Computed values

We ran r2SCAN+rVV10 on NaCl-type AlN with 16.7% In and 16.7% Y substitution on the cation sublattice (0 GPa, Al₃₂In₈Y₈N₄₈ quasirandom supercell, single configuration) (remark: this method missed its lab check) and found that its energy relative to the wurtzite-type (B4) structure is 377.4 meV per formula unit.
When ZnEt2 adsorbed on Ge(111), with one H on each top Ge atom (coverage 0.80 × 10¹⁴ cm⁻², molecular state) is calculated with rev-vdW-DF2//r2SCAN+rVV10 (remark: not checked against measurements), the adsorption energy, defined as E(adsorbate/surface) − E(surface) − E(free adsorbate) is -0.36 eV.
When O-deficient site (V_O) with 2 F added, close to the monoclinic HfO₂(001)/a-SiO₂ interface (5.9 Å from interface 1, on the monoclinic HfO₂ side) is calculated with DFT-r2SCAN (remark: one site in one model; one charge is only metastable; its depth differs with its charge; the same calculation in HSE06 missed its lab check), the E(0/-1) − E_v, m-HfO₂ is 4.75 eV and the E(-1/-2) − E_v, m-HfO₂ is 4.79 eV.
When the band of the O-H stretch of weakly hydrogen-bonded OH bonded to Si (the higher in wavenumber of 2 such; one mode per cell) at the reacting site after the step Mg-O-H* + HfCl4 → Mg-O-HfCl3* + HCl (earlier: MgCp2 binds at O-H and loses Cp as CpH, then H2O replaces the grafted group's Cp with OH, releasing CpH) on α-cristobalite SiO2(101) with 4.9 single silanols per nm² (1.6 nm² cell) is calculated with r2SCAN+rVV10 (remark: the product may have lower forms), the average bond length for the stretching mode is 0.963 angstrom, the Cartesian interatomic force constant along the bond is 49.5 eV/Å² and the d_HB(H···O) is 2.46 angstrom.
We ran r2SCAN+rVV10 on the etch step ClF3(g) → ClF (on 1 O) + 2 F (each on 1 W) (ClF3 breaking its Cl-F bond) on m-WO₃(001), clean surface (1.08 nm² slab cell) (remark: the saddle covers only part of the step; the saddle may be that of another motion) and found that its ZPVE correction to the activation barrier from the adsorbed state is -0.04 eV and its zero-point vibrational energy correction to the TS energy, with separated reactants as the zero of energy is 0.00 eV.
When Cr diffusion via vacancies in AlRh (Pm3̄m) (Al-site substitutional–vacancy pair, vacancy also on the Al site) is calculated with RPBE on r2SCAN geometries (remark: not checked against measurements), the E_b(solute–vacancy), with E_b > 0 for attraction is -0.05 eV.
We ran rev-vdW-DF2 on acac dissociation from adsorbed Al(acac)I2 to AlI₂* + acac* on Al-terminated NiAl(100) (acac: acetylacetonate) (remark: this method missed its lab check; a lower path, on which other bonds change too, may exist; only an estimate, as no saddle converged) and found that its activation energy from the adsorbed reactant is 0.81 eV and its E_TS relative to the gas-phase reactant is -2.93 eV.
When CdTe (F4̄3m) ((111) equi-biaxial tensile straining with free Poisson relaxation perpendicular to the plane) is calculated with DFT-r2SCAN, the stored elastic energy when biaxially strained by 0.8% is 1.0 meV per atom, the stored elastic energy when biaxially strained by 2% is 6.2 meV per atom, the stored elastic energy when biaxially strained by 4% is 23.9 meV per atom, the stored elastic energy when biaxially strained by 6% is 52.0 meV per atom, the stored elastic energy when biaxially strained by 8% is 89.1 meV per atom and the stored elastic energy when biaxially strained by 10% is 133.5 meV per atom.
We ran DD-PBE0 on HSE06 geometries on interstitial N in cubic In₂O₃ (charge +2, spin 1/2, about C1 symmetry, nucleus: In with 5 O at 2.11 to 2.16 Å, 3.28 Å from the atom with the most spin) and found that its C_Q(¹¹⁵In) is 241 MHz and its atomic spin population (Voronoi partitioning) is 0.005 electrons.
When the recoil ejection of HCl from the surface of rearranged form of bare monoclinic HfO2(001), then modified (added HCl: 8.5 per nm²) (centre-of-mass kick of HCl away from the surface along its normal, HCl not covalently bonded, Cl uppermost, 1.06 nm² cell, 0 K) is calculated with HSE06 on r2SCAN geometries (remark: not checked against measurements), the E_removal (neutral HCl to infinite separation, unrelaxed) is 0.09 eV.
When an In atom (bonded to 6 O; 3.36 Å from the defect) at an O vacancy (charge +2; the missing O was bonded to 1 In, 1 Ga and 1 Zn; nearest metals Ga at 1.8 Å, Zn at 2.1 Å, In at 2.4 Å, Zn at 3.3 Å and In at 3.4 Å) in amorphous In-Ga-Zn-O (In:Ga:Zn = 5:1:3) is calculated with LAK on r2SCAN geometries (remark: such values missed their lab check, which had only other elements; a learned potential made the glass), the ¹¹⁵In C_Q is 207 MHz.
We ran ωB97X-D3(BJ) on the gas-phase oxidative addition Ru(Me-amd)2(CO) + N2H4 → Ru(Me-amd)2(NH2)2(CO) (Me-amd: N,N'-dimethylacetamidinate) (remark: a species has a lower, rearranged form) and found that its entropy change of the reaction at 298 K and 1 bar is -204.4 J/(mol K) and its zero-point vibrational energy contribution to the heat of reaction is 4.9 kJ/mol.
We ran LAK on r2SCAN geometries on an O atom (neighbours Zn at 1.85 Å (which has 3 O), In at 2.06 Å (5 O), In at 2.15 Å (5 O); 3.59 Å from the defect) at an O vacancy holding one H (charge 0; as H on metal; the missing O was bonded to 2 In and 1 Zn; nearest metals In at 1.6 Å, Zn at 2.4 Å, In at 2.4 Å, Ga at 3.0 Å and In at 3.7 Å) in low-density amorphous InGaZnO₄ (4.75 g/cm³) (remark: a learned potential made the glass; it may ionize in a larger cell; this form is never the stable one in HSE06) and found that its s-projected atomic spin population (PAW sphere) is 0.007 electrons and its atomic p spin population (PAW sphere) is 0.062 electrons.
When the reactant complex of the protolysis reaction WOCl₄ + HN(CH₃)₂ → WO(N(CH₃)₂)Cl₃ + HCl in the gas phase (2S+1 = 1) is calculated with PW6B95-D3(BJ)//ωB97X-D3(BJ) (remark: not checked against measurements), the ΔH(298 K) relative to separated reactants is -102.1 kJ/mol.
We ran ωB97M-V//ωB97X-D3(BJ) on the gas-phase proton-transfer reaction Sn(CH₃)₂Cl₂ + HCl → Sn(CH₃)Cl₃ + CH₄ (remark: this method missed its lab check on activation energies) and found that its H(TS) − H(separated reactants) at 298 K on the singlet (S = 0) surface is 116.8 kJ/mol.
When a pair made of Sc incorporated on the Si sublattice and interstitial C in 4H-CSi (4H polytype, charge -2, spin 1/2, on the quasi-cubic site of Si, about Cs symmetry, nucleus: Si with 5 C at 1.86 to 1.94 Å, 1.86 Å from the atom with the most spin) is calculated with DFT-HSE06, the atomic spin population (Voronoi partitioning) is 0.014 electrons, the s-projected spin magnetization within the atom's PAW sphere is -0.004 electrons, the PAW-sphere p spin population of the atom is -0.005 electrons and the d-orbital spin population in the atom's PAW sphere is 0.020 electrons.
We ran r2SCAN+rVV10//rev-vdW-DF2 on the surface reaction SiIOH_ads → OH_ads + SiI_ads on tetragonal MoSi₂(112), Si termination (remark: the same calculation in rev-vdW-DF2 missed its lab check) and found that its activation energy from the adsorbed reactant is 0.46 eV.
We ran r2SCAN+rVV10 on the band of the Si-N stretch of NH2 bonded to Si (3 modes per cell) at the reacting site before the step N-H* + Mo(NtBu)2(NMe2)2 → N-Mo(NtBu)2(NMe2)* + HNMe2 on β-Si3N4(0001) with 6.0 NH2 and 6.0 NH per nm² (1.5 nm² cell) and found that its average bond length for the stretching mode is 1.728 angstrom and its Cartesian interatomic force constant along the bond is 20.2 eV/Å².
We ran harmonic transition-state theory on r2SCAN+rVV10//rev-vdW-DF2 on the reaction Si2Cl6* → 2 SiCl3* on Si-terminated CoSi2(111) precovered with 3.4 (Cp) per nm² (slab cell with a surface area of 1.49 nm²) (remark: the same calculation in rev-vdW-DF2 missed its lab check on clean surfaces' barriers; the layer rearranges into a higher form than its reference, and a lower one may exist; the search may have missed a lower arrangement of the layer; the barrier may be too low, as DFT didn't follow the whole path; DFT didn't follow the whole path; may be too fast, as any rise to the separated fragments isn't counted) and found that its decadic logarithm of the forward rate coefficient in s⁻¹ at 200 °C is -23.4, its decadic logarithm of the forward rate coefficient in s⁻¹ at 300 °C is -17.2, its decadic logarithm of the forward rate coefficient in s⁻¹ at 400 °C is -12.8 and its log10 of the reactive sticking coefficient at 300 °C, neglecting site blocking by the layer is -29.2.
When the reaction Co(CO)3(NO)* → Co(CO)2(NO)* + CO* on Co(0001) is calculated with rev-vdW-DF2 (remark: this method missed its lab check; a ligand is bound by another atom than usual; the barrier may be far too high, as the top wasn't joined to the reactant; it probably has a faster way to split; no saddle, as the path falls straight to the products), the forward barrier on the proposed reaction coordinate, measured from the adsorbed reactant is 0.28 eV.
We ran optB86b-vdW on r2SCAN geometries on vanadium incorporated on the Ti sublattice in B₂Ti (P6/mmm) (remark: not checked against measurements; may not be converged with the cell's size) and found that its V impurity formation energy, referenced to bulk V and bulk Ti is 1.05 eV.
When an O atom (bonded to 3 In and 1 Ga; 3.27 Å from the defect) at an O vacancy (charge 0; the missing O was bonded to 4 In; nearest metals In at 1.6 Å, In at 2.2 Å, In at 2.2 Å, In at 2.6 Å and In at 3.6 Å) in amorphous In-Ga-O with In:Ga = 2:1 is calculated with DFT-r2SCAN (remark: not checked against measurements; a learned potential made the glass; with the core hole its sign may differ), the O 1s XPS binding energy shift (initial-state approximation) referenced to the mean of all O sites in the defect-free film is -0.33 eV and the initial-state chemical shift of the O 1s XPS binding energy from the same atom's defect-free value is -0.04 eV.
When V_O + N near the interface of a-SiO₂ on a-InGaZnO₄ (1.2 Å from interface 2 on the amorphous InGaZnO₄ side) is calculated with HISS (remark: one site in one model; a metastable level in HSE06; includes a wider rearrangement of the stack; its depth differs with its charge; the same calculation in HSE06 missed its lab check), the defect level (+2/+1) above E_V of a-InGaZnO₄ is 2.01 eV.
We ran r2SCAN with HSE06 band edges on Zr on Zn's site in MgZn3Se4 (P-43m) (an ordered alloy, in the growth that favours it most, with chemical potentials relative to the elements of -1.49 eV for Zr and -0.04 eV for Zn) (remark: not checked against measurements) and found that its defect formation energy at the valence band maximum (q = +2) is -1.40 eV, its defect formation energy at the valence band maximum (q = +1) is 0.06 eV, its defect formation energy at the valence band maximum (q = 0) is 2.46 eV, its defect formation energy at the valence band maximum (q = -1) is 5.50 eV and its E_form (E_F at midgap) is 1.24 eV.
When an In atom (bonded to 5 O at 2.09 to 2.22 Å) in amorphous In-Ga-Zn-O (In:Ga:Zn = 10:1:1) (pristine structure from quench run 7) is calculated with r2SCAN with semicore states (remark: such values missed their lab check, which had only other elements; a learned potential made the glass), the ¹¹⁵In C_Q is -233 MHz.
We ran DFT-r2SCAN on an In atom (bonded to 5 O; 2.75 Å from the defect) at interstitial H (charge +1; as a hydroxyl; nearest metals Zn at 2.3 Å, Zn at 2.5 Å, In at 2.7 Å, In at 2.7 Å and In at 2.7 Å) in amorphous In-Zn-O with In:Zn = 1:2 (remark: such values missed their lab check, which had only other elements; a learned potential made the glass; the sign means little, as η is near 1) and found that its ¹¹⁵In C_Q is -164 MHz and its asymmetry parameter of the nuclear quadrupole interaction is 0.92.
We ran HISS on a La-site vacancy in rhombohedral perovskite AlLaO₃ (μ_tot(q = +1) = 4 μB, μ_tot(q = 0) = 3 μB) (remark: the spin is unsure; such values missed their lab check) and found that its vertical emission energy for radiative capture of an electron by the defect in charge state +1 is 4.08 eV and its optical ionization energy (vertical) for hole detrapping from charge +1 is 2.08 eV.
When an ordered monolayer of the alkene C8H8 (Si-H* + R-CH=CH2 → Si-CH2CH2R*, R = phenyl) on H-terminated Si(110) (one H per surface Si atom) (3.19 molecules/nm², 2 per cell) is calculated with rev-vdW-DF2 (remark: this kind of calculation missed its lab check), the adlayer thickness from the outermost atom of the uncoated surface to that of the adsorbates, disregarding hydrogen is 6.0 angstrom.
When substitutional Ru on the Ni sublattice at the NiAl(110)/bilayer graphene coincidence interface (area per solute 1.04 nm², commensurate at 9:20 surface cells, twist angle of 30°, in-plane strains of 0.8% and -1.2% in the graphene) is calculated with rev-vdW-DF2 (remark: the same calculation in r2SCAN missed its lab check; an idealized interface, with no sites tried inside the graphene), the Rice-Wang change in work of separation per solute atom, solute on the NiAl fracture surface (negative if embrittling) is 0.00 eV.
When an O vacancy with 2 Al in place of 2 Hf beside it near the interface of amorphous HfO2 on amorphous InGaZnO4 (5.7 Å into the amorphous HfO2 from interface 1) is calculated with TASK (remark: one site in one model; shallow levels aren't counted; the defect moves or rebonds away from this site; includes a wider rearrangement of the stack), the stable charge state at the a-InGaZnO₄ VBM is 4 e and the thermodynamically stable charge state for E_F at the a-InGaZnO₄ CBM is 0.00 e.
We ran RPBE + harmonic transition-state theory on rescaled r2SCAN geometries and vibrations on interstitial Cl (Clᵢ) diffusion in B₂Ta (P6/mmm) (highest-D direction, near-isotropic, exposed to Cl₂ at 1 bar, Henrian behavior and no compound precipitation assumed) (remark: not checked against measurements; the real crystal is probably full of vacancies, unlike this ideal one; the small cell strains the interstitial, raising its energy; the small cell strains the saddle, raising its energy) and found that its log₁₀ of the permeability Φ (atoms m⁻¹ s⁻¹) at 100 °C is -144.3, its log₁₀ of the permeability Φ (atoms m⁻¹ s⁻¹) at 400 °C is -72.4 and its log₁₀ of the permeability Φ (atoms m⁻¹ s⁻¹) at 800 °C is -39.0.
When Mo incorporated on the Zn sublattice in B4 OZn (charge +3, spin 1/2, about Cs symmetry, nucleus: O with 1 Mo at 1.96 Å and 3 Zn at 2.09 to 2.13 Å, 1.96 Å from the atom with the most spin) is calculated with r2SCAN on HSE06 geometries, the eQV_zz/h at the ¹⁷O nucleus is 1.47 MHz and the atomic spin population (Voronoi partitioning) is 0.061 electrons.